First-principles data

bare p(2×2) buckled-dimer (100) surface of germanium modified by adding 4.7 HBr per square nanometer, recoil ejection of Br from the surface, kick along the outward normal to the Br atom, which has 1 Br-Ge bond to the surface and is outermost, 1.28 nm² cell at 0 K, one trajectory after a recoil of 3.991 eV / r2SCAN molecular dynamics / greatest force pulling the Br back 2.07 eV/Å / rise of the Br at the greatest force 0.61 Å / angle of its flight from the normal (as the Br comes clear) 12 degrees / kinetic energy of its lateral motion (as the Br comes clear) 0.02 eV / kinetic energy of the slab (as the Br comes clear) 0.25 eV / largest displacement in the slab (as the Br comes clear) 1.31 Å
a Ge dangling bond (backed by three Ge) near the interface of HfO2 on Ge(001), 0.7 Å into the Ge from interface 2, the lower (001) face of Ge against HfO2, total charge 0, reaction: Ge• + HF → Ge-F + H / RPBE (remark: one path at one site in one model; the released atom ends up bonded, not free; not checked against measurements) / forward barrier 0.00 eV